Calculated properties

compound & symmetry & case & theory & remark & result \\
\hline
ZrPt$_2$SSe$_5$ & P3m1 & +1.5% [0001] uniaxial strain & r2SCAN+D3(BJ) & without LO-TO splitting & highest Γ-point phonon frequency 317 cm^-1 \\
Na$_2$Ga$_2$OSe$_3$ & C2 & -0.5% [010] uniaxial strain & DFT (r2SCAN) & - & E$_{strain}$ 0.074 meV atom⁻¹; stress along the uniaxial loading direction (positive for tension) -0.213 GPa \\
VNbMoP3 & R3 & +1.6% biaxial strain in the (0001) plane, other dimensions held & DFT-PBEsol & without LO-TO splitting & highest Γ-point phonon frequency 404 cm^-1 \\
full-Heusler NbFe$_2$Al & Fm$\bar{3}$m & +1% (110) biaxial strain & hybrid DFT (HSE06) & - & calculated minimum direct energy gap 1.023 eV; E$_{strain}$ 3.705 meV atom⁻¹; mean in-plane stress σ$_∥$ (positive = tensile) 5.002 GPa \\
CsScSSe & R3m & - & DFT-PBEsol & - & electron band mass 0.58 m₀ \\
ordered Sc$_2$In$_{0.5}$Al$_{0.5}$ & P$\bar{6}$m2 & - & DFT-PBEsol & - & calculated E$_{gap}$ 0.00 eV \\
CaMoN$_2$ & P6$_3$/mmc & - & hybrid DFT (HSE06) & - & calculated minimum direct energy gap 1.752 eV \\
Ti$_2$ZrVGe$_2$ & P$\bar{4}$m2 & -1% (001) biaxial strain & PET-OMat-S (machine-learned potential) & - & E$_{strain}$ 2.500 meV atom⁻¹; mean in-plane stress σ$_∥$ (positive = tensile) -2.389 GPa \\
ordered Cs$_{1.5}$Rb$_{0.5}$PdSe$_2$ & C2 & - & DFT-PBEsol & - & V/N 30.6 Å³ per atom \\
ordered HfSi$_{0.5}$Ge$_{0.5}$O$_4$ & I$\bar{4}$m2 & - & DFT (r2SCAN) & - & total (electronic + ionic) dielectric constant 13.0 \\
Y$_3$NiLi$_2$Al$_3$ & P$\bar{6}$2m & - & DFT-PBEsol & - & V/N 19.7 Å³ per atom \\
ordered In$_{0.4}$Al$_{0.6}$N & R3m & +2% (0001) biaxial strain & DFT (r2SCAN) & - & total (electronic + ionic) dielectric constant 10.2 \\
ordered W$_{0.5}$Mo$_{0.5}$O$_3$ & R3m & +2% [0001] uniaxial strain & hybrid DFT (HSE06) & - & calculated minimum direct energy gap 3.552 eV; E$_{strain}$ 2.596 meV atom⁻¹; stress along the uniaxial loading direction (positive for tension) 2.989 GPa \\
SrGe$_2$I$_6$ & C2/m & - & r2SCAN+rVV10 & doubtful & hole eff. mass (directional harmonic avg.) 1.132 m₀ \\
Ti$_4$AgC$_2$Sb & P$\bar{6}$m2 & - & vdW-DF-cx & - & N(E) within ~0.2 eV of E$_F$ 0.621 states/eV per atom \\
LiAlS$_2$ & P6$_3$/mmc & - & DFT-PBEsol & - & hole eff. mass (directional harmonic avg.) 0.787 m₀ \\